Calculated properties

Crystal  Space group  System  experiment  Method  Remark  Calculated minimum direct energy gap [eV]
In$_4$Al$_3$P$_6$Sb  Cm, No. 8  -  -  HISS+SOC  -  2.144
chalcopyrite silver gallium telluride  -  (110)-plane biaxial strain: +3%, cell clamped out of plane  unstrained AgGaTe2 (chalcopyrite, I-42d): band gap = 1.32 eV (300 K)  LDA  doubtful: the gap is so narrow that the bands may be crossed or inverted  0.132